[SevenNet-0 (machine-learned potential)] LiH₂AsOF₆ (Imma, #74), neutral point defect Vac(Li), 44-atom cell, from the pure elements: defect formation energy = 5.4 eV